First-principles data

## amorphous HfO2 with 6.7 OH groups/nm², surface Hf atom (bonded to 6 O, and to O of the adsorbate; 3.0 Å below the adsorbate-free surface's top heavy atom) beside intact adsorbed MeOH, 0.84 nm⁻² coverage
r²SCAN ΔSCF on r²SCAN+rVV10 geometries results
remark: its lab check passed, but had no case like this; one small patch, and a learned potential made the glass; its calibration, in a metal, may not carry over; less sure for a transition metal in a compound
EB(Hf 4f7/2) (adsorbate-free surface E_vac = 0, calibrated to one experimental line): 20.93 eV